optB86b-vdW on r2SCAN geometries run on VN (P-6m2), vanadium-site Y (remark: not checked against measurements; a structure wasn't relaxed in its final electronic state) finished: solution energy (against bulk Y and bulk V) = 3.60 eV
DD-PBE0 on r2SCAN geometries run on single Rh interstitial in H-free a-SiOC containing 9% C, charge state 0, averaged over the lowest-energy site in each cell (remark: not checked against measurements; the glass is a bond-switching model; this method may prefer other sites) finished: solution energy (against a free Rh atom) = -1.60 eV
optB86b-vdW on r2SCAN geometries run on ZrSi2 (Cmcm), Zr-site Fe, chemical-potential range limited by precipitation of the pure elements or by vacancies forming spontaneously, without other compounds as competing phases (remark: not checked against measurements; may not be converged with the cell's size) finished: solution energy (Zr-rich, Fe from bulk Fe) = 3.26 eV, solution energy (Si-rich, Fe from bulk Fe) = 1.25 eV
r2SCAN+rVV10 on r2SCAN geometries run on single Ti interstitial in silicon-rich amorphous SiN:H with 13% H content, q = +4, midgap Fermi level, mean over the most stable site in each supercell (remark: not checked against measurements; the glass is a bond-switching model; charge or spin leaves the guest in some cells; an electronic state is unsure; the guest binds to a flaw of the glass in some cells) finished: solution energy (against bulk Ti) = 5.91 eV, solution energy (against a free Ti atom) = 1.04 eV
PBEsol on r2SCAN geometries run on NbN (P-6m2), Nb-site Sn, chemical-potential range limited by precipitation of the pure elements or by vacancies forming spontaneously, without other compounds as competing phases (remark: not checked against measurements) finished: solution energy (Nb-rich, Sn from bulk Sn) = 5.00 eV, solution energy (N-rich, Sn from bulk Sn) = 2.34 eV
PBEsol on rescaled r2SCAN geometries run on Ta2N (P-31m), S bound to the Ta vacancy, V_Ta-trapped S, 5 Ta/1 N coordination, host N relaxed away from lattice sites, V_Ta formation counted, S delivered by H2S with H2 evolved, pure Ta reference (remark: not checked against measurements) finished: solution energy (without zero-point energy) = 2.54 eV, solution energy (with zero-point energy from r2SCAN) = 2.47 eV
RPBE on r2SCAN geometries run on IrO2 (P4_2/mnm), Ir-site In, chemical-potential range limited by precipitation of the pure elements or by vacancies forming spontaneously, without other compounds as competing phases (remark: not checked against measurements) finished: solution energy (Ir-rich, In from bulk In) = -1.42 eV, solution energy (O-rich, In from bulk In) = -3.24 eV
PBEsol on r2SCAN geometries run on TiSi2 (Cmcm), Co on Si's site, the lowest of the inequivalent sites (remark: not checked against measurements) finished: solution energy (against bulk Co and bulk Si) = -0.13 eV
PBEsol on r2SCAN geometries run on Ta4N3 (I4/mmm), Ni on N's site, vacancy-ordered rock-salt structure, the lowest of the inequivalent sites (remark: not checked against measurements) finished: solution energy (against bulk Ni and N2) = 4.95 eV
PBEsol on r2SCAN geometries run on Mo3Al (Pm-3n), Al-site Ti (remark: not checked against measurements) finished: solution energy (against bulk Ti and bulk Al) = 0.83 eV
PBEsol on r2SCAN geometries run on Ti2AlC (P6_3/mmc), Ti-site Ga (remark: not checked against measurements) finished: solution energy (against bulk Ga and bulk Ti) = 2.93 eV
optB86b-vdW on r2SCAN geometries run on WC (P-6m2), C-site Cd (remark: not checked against measurements) finished: solution energy (against bulk Cd and diamond) = 10.94 eV
r2SCAN+rVV10 on rescaled r2SCAN geometries run on MoSi2 (I4/mmm), interstitial O atom, ground-state configuration, O adjacent to 2 Si and 2 Mo, O2 gas as the O reservoir (remark: not checked against measurements) finished: solution energy (without zero-point energy) = 1.08 eV, solution energy (with zero-point energy from r2SCAN) = 1.13 eV
RPBE on r2SCAN geometries run on interstitially incorporated La in amorphous Ni50Zr50, starting positions at the largest voids, after relaxation, mean over sites (remark: not checked against measurements; a learned potential made the glass) finished: solution energy (against bulk La) = 1.09 eV
PBEsol on rescaled r2SCAN geometries run on NbC (Fm-3m), B trapped at a vacancy of C, B next to 6 Nb, including the vacancy's formation, B taken from B2H6 with release of H2, removed C referred to the pure element (remark: not checked against measurements; the defect's cell may have distorted, which slightly raises its energy) finished: solution energy (without zero-point energy) = 0.24 eV, solution energy (with zero-point energy from r2SCAN) = -0.07 eV
PBEsol on rescaled r2SCAN geometries run on NiSi (Pnma), C trapped at a vacancy of Ni, C next to 4 Si and 1 Ni, including the vacancy's formation, C taken from diamond, removed Ni referred to the pure element (remark: not checked against measurements) finished: solution energy (without zero-point energy) = 3.53 eV
RPBE on rescaled r2SCAN geometries run on ZrN (Fm-3m), interstitial S atom, energetically preferred kick-out site, S on the N site with the N atom pushed off-lattice, S coordinated by 6 Zr, S2 molecule as S source (remark: not checked against measurements; the lowest interstitial has a host atom off its site, which may take a high barrier to reach; in the undisturbed crystal it would dissolve less, bind to vacancies much more strongly and perhaps move faster; the small cell strains the interstitial, raising its energy) finished: solution energy (without zero-point energy) = 4.63 eV, solution energy (with zero-point energy from r2SCAN) = 4.68 eV
PBEsol on r2SCAN geometries run on an extra Co atom in amorphous Al3O3N, charge 0, mean over cells' lowest sites (remark: not checked against measurements; a learned potential made the glass) finished: solution energy (against bulk Co) = 2.81 eV, solution energy (against a free Co atom) = -3.01 eV
RPBE on r2SCAN geometries run on V2N (P-31m), interstitial Ge atom (remark: not checked against measurements) finished: solution energy (against bulk Ge) = 4.77 eV
DFT-r2SCAN run on an extra B atom in amorphous Ni50Ta50, relaxed from the largest voids, mean over sites (remark: not checked against measurements; a learned potential made the glass) finished: solution energy (against bulk B) = -0.99 eV, solution energy at the easiest hop's saddle (against bulk B) = 0.10 eV
PBEsol on r2SCAN geometries run on interstitially incorporated Ta in amorphous Si2N2O, charge state 0, averaged over the lowest-energy site in each cell (remark: not checked against measurements; a learned potential made the glass; the guest binds to a flaw of the glass in some cells) finished: solution energy (against bulk Ta) = 2.04 eV, solution energy (against a free Ta atom) = -6.89 eV
DFT-r2SCAN run on Nb4N3 (I4/mmm), interstitial Sn atom (remark: not checked against measurements) finished: solution energy (against bulk Sn) = 7.57 eV
DFT-r2SCAN run on RuTi (Pm-3m), Li on Ti's site, rich limits set by the pure elements or spontaneous vacancies, ignoring other compounds (remark: not checked against measurements; may not be converged with the cell's size) finished: solution energy (Ru-rich, Li from bulk Li) = 0.01 eV, solution energy (Ti-rich, Li from bulk Li) = 1.71 eV
RPBE on r2SCAN geometries run on ZrB2 (P6/mmm), Zr-site Pd, chemical-potential range limited by precipitation of the pure elements or by vacancies forming spontaneously, without other compounds as competing phases (remark: not checked against measurements; may not be converged with the cell's size) finished: solution energy (Zr-rich, Pd from bulk Pd) = 4.80 eV, solution energy (B-rich, Pd from bulk Pd) = 1.81 eV
optB86b-vdW on r2SCAN geometries run on WN (Pm-3m), N-site Os (remark: not checked against measurements) finished: solution energy (against bulk Os and N2) = 3.48 eV
DD-PBE0 on r2SCAN geometries run on interstitially incorporated Bi in amorphous La2O3, q = +1, midgap Fermi level, mean over the most stable site in each supercell (remark: not checked against measurements; a learned potential made the glass; the glass settled further in some cells; this method may prefer other sites) finished: solution energy (against a free Bi atom) = -2.27 eV
r2SCAN on r2SCAN+rVV10 geometries run on B-doped silica glass with B/Si = 4/15 (simulated as Si30B8O72), one H2O molecule, lowest-energy interstitial site of one cell, centre 2.54 Å from the nearest pristine host atom, shortest contact with the host H···O 2.02 Å (remark: not checked against measurements; the glass is a bond-switching model) finished: solution energy (from the free gas, negative if bound) = -0.42 eV
optB86b-vdW on r2SCAN geometries run on Al (Fm-3m), substitutional Bi (remark: not checked against measurements) finished: solution energy (against bulk Bi) = 1.76 eV
DFT-r2SCAN run on Ni2Si (Pnma), K on Si's site (remark: not checked against measurements) finished: solution energy (against bulk K and bulk Si) = 6.19 eV
DFT-r2SCAN run on CoSi2 (Fm-3m), interstitial O atom, most stable site, O next to 2 Si, host Co displaced off the lattice sites, O taken from H2O with release of H2 (remark: not checked against measurements) finished: solution energy (without zero-point energy) = 1.46 eV, solution energy (with zero-point energy) = 1.23 eV
RPBE on rescaled r2SCAN geometries run on IrSi (Pnma), interstitial Cl, most stable site, Cl taken from Cl2 gas (remark: not checked against measurements; the small cell strains the interstitial, raising its energy) finished: solution energy (without zero-point energy) = 4.93 eV, solution energy (with zero-point energy from r2SCAN) = 4.97 eV
PBEsol on rescaled r2SCAN geometries run on W2C (P-31m), N bound to the C vacancy, symmetry-distinct C site of lowest energy, N–W coordination number 6, vacancy creation included, N2 gas and elemental C as reservoirs (remark: not checked against measurements) finished: solution energy (without zero-point energy) = -0.34 eV, solution energy (with zero-point energy from r2SCAN) = -0.32 eV